Within revTPSS, AlB2N3 (space group C2/m) (at 0.5 GPa) (remark: doubtful) is found to have an effective mass of electrons of 0.47 mₑ.

Within rSCAN, CdSc2O4 (space group P-42m, tetragonal) is found to have an effective mass of electrons of 0.48 mₑ.

Within LDA, PbTiAs2O8 (space group C2/m, monoclinic) is found to have an effective mass of electrons of 1.09 mₑ.

Within TASK, W2MoSe4Te2 (space group P3m1, trigonal) (under biaxial strain of +1.5% in the (0001) plane) is found to have an effective mass of electrons of 0.42 mₑ.

zinc-blende BeSe was studied in WC, where its effective mass of electrons equals 0.34 mₑ.

CsIn4I5 (space group R-3m) was studied in PBEsol, where its effective mass of electrons equals 0.35 mₑ.

Within mBEEF, SrAuTeF (space group P4/nmm) is found to have an effective mass of electrons of 0.24 mₑ.

HfZr2SiO8 (space group Immm, orthorhombic) was studied in PBEsol, where its effective mass of electrons equals 0.82 mₑ.

Within r2SCAN, K2HgSe2 (space group C2/m) is found to have an effective mass of electrons of 0.39 mₑ.

C6H3I3 (space group P212121, orthorhombic) (under 3 GPa pressure) was studied in r2SCAN+D3(BJ) (remark: doubtful: two programs disagree under rVV10), where its effective mass of electrons equals 1.30 mₑ.

Within HSE06, CsAgS3 (space group C2/c, monoclinic) is found to have an effective mass of electrons of 0.55 mₑ.

Within r2SCAN+D3(BJ), Sb2STe2 (space group Cm, monoclinic) is found to have an effective mass of electrons of 0.17 mₑ.